Calculated properties

compound & symmetry & case & functional & remark & result & lab value \\
\hline
Cs2GaCl5 & I4mm & - & PBEsol & - & average volume per atom 33.3 Å³/atom & - \\
B27 titanium monosilicide & - & - & PBEsol & - & electronic density of states near the Fermi level (within about 0.2 eV) 0.299 states/eV per atom & - \\
NiCu2Pt & P4/mmm & - & PET-OMat-S (machine-learned potential) & - & modulus of rigidity (Hill average) 63.54 GPa; polycrystalline Young's modulus (Hill) 170.6 GPa; elastic modulus C$_{11}$ 228.3 GPa; elastic modulus C$_{12}$ 157.5 GPa; elastic modulus C$_{13}$ 156.2 GPa; elastic modulus C$_{33}$ 224.3 GPa & - \\
PtMnS$_4$ & P2/m & - & PBEsol & not the ground state & magnetic moment 0.49 Bohr magnetons per atom & - \\
PtN2O2 & R-3m & - & LDA & doubtful: it relaxed to a cell whose proportions differ from the given one's by over 8% & frequency of the lowest Γ-point optical mode (negative values denote imaginary frequencies) 76.72 cm^-1 & - \\
Cd$_4$Hg$_2$STe$_5$ & P3m1 & -2% biaxial strain in the (0001) plane & TM & - & E(ε) − E(0) 5.910 meV/atom; direction-averaged in-plane stress σ$_{ip}$ (positive for tension) -1.359 GPa & - \\
Sc$_3$RbCu$_2$O$_6$ & C2/m & - & HSE06 & - & enthalpy of formation -2.53 eV per atom & - \\
Al$_2$NP & Pmn2$_1$ & - & r2SCAN & doubtful & CBM effective mass 0.36 m_e & - \\
LiZrRhSn & F$\bar{4}$3m & - & TPSSh & - & calculated energy band gap 1.76 eV & - \\
MgHfZn & P4/nmm & - & MACE-MPA-0 (machine-learned potential) & doubtful: it relaxed to a cell whose proportions differ from the given one's by over 8% & modulus of rigidity (Hill average) 35.71 GPa; polycrystalline Young's modulus (Hill) 91.32 GPa; elastic modulus C$_{11}$ 118.0 GPa; elastic modulus C$_{12}$ 34.96 GPa; elastic modulus C$_{13}$ 57.93 GPa; elastic modulus C$_{33}$ 83.10 GPa & - \\
La$_2$Cl$_3$I$_3$ & P$\bar{6}$ & - & r2SCAN & - & hole conductivity effective mass (directional harmonic mean) 0.871 m_e; modulus of rigidity (Hill average) 15.39 GPa; polycrystalline Young's modulus (Hill) 39.40 GPa; elastic modulus C$_{11}$ 42.52 GPa; elastic modulus C$_{12}$ 14.12 GPa & - \\
MgZn$_3$O$_4$ & R$\bar{3}$m & - & PET-OMat-S (machine-learned potential) & - & lattice thermal conductivity (κ$_{xx}$ + κ$_{yy}$ + κ$_{zz}$)/3 at 300 K 4.064 W m⁻¹ K⁻¹; κ$_L$ (⊥ c, 300 K) 4.635 W m⁻¹ K⁻¹; κ$_{ph}$ ∥ c at 300 K 2.921 W m⁻¹ K⁻¹; mean phonon thermal conductivity κ$_{ph}$ at 300 K, excluding phonon-isotope scattering 4.103 W m⁻¹ K⁻¹ & - \\
TaRuO$_4$ & Cmmm & - & r2SCAN & - & average volume per atom 11.3 Å³/atom & - \\
K2N3Br & P4/mbm & - & revTPSS & - & calculated smallest valence-to-conduction band gap at the same k-point 4.016 eV & - \\
ferroelectric lithium metaniobate & R3c & +1% biaxial strain in the (11-20) plane & TPSS & - & calculated energy band gap 3.72 eV & LiNbO3 (R3c): optical gap = 3.9 eV (single crystal, 298 K, approximate, absorption edge near 320 nm, undoped, unreduced) \\
CsReCl$_6$ & R$\bar{3}$ & - & rev-vdW-DF2 & - & magnetic moment 0.25 Bohr magnetons per atom & - \\
dithallium selenide & P$\bar{3}$m1 & on the lattice of In2Se & PBEsol & - & electronic density of states near the Fermi level (within about 0.2 eV) 0.230 states/eV per atom & - \\
TiRhCuGa & F$\bar{4}$3m & -2.4% biaxial strain in the (111) plane & HSE06 & - & average volume per atom 13.5 Å³/atom & - \\
W$_2$ZnSe$_4$ & Fd$\bar{3}$m & - & MS-B86bl & - & calculated energy band gap 0.00 eV & - \\
CaGa$_2$TiO$_6$ & R3 & - & r2SCAN & without LO-TO splitting & maximum zone-center phonon frequency (no LO-TO splitting) 707 cm^-1 & - \\
MgHf$_2$Sn & P4/mmm & - & OFR2 & - & average volume per atom 20.7 Å³/atom & - \\
B$_2$NP & P3m1 & +2% biaxial strain in the (10-10) plane & r2SCAN & - & frequency of the lowest Γ-point optical mode (negative values denote imaginary frequencies) 292.4 cm^-1 & - \\
Cd$_2$Zn$_3$S$_5$ & R3m & - & PET-OMAD-S (machine-learned potential) & - & lattice thermal conductivity (κ$_{xx}$ + κ$_{yy}$ + κ$_{zz}$)/3 at 300 K 7.197 W m⁻¹ K⁻¹; κ$_L$ (⊥ c, 300 K) 8.159 W m⁻¹ K⁻¹; mean phonon thermal conductivity κ$_{ph}$ at 300 K, excluding phonon-isotope scattering 7.482 W m⁻¹ K⁻¹ & - \\
Cs$_2$Y$_2$MgCdSe$_6$ & Amm2 & - & PBEsol & - & calculated smallest valence-to-conduction band gap at the same k-point 2.363 eV & - \\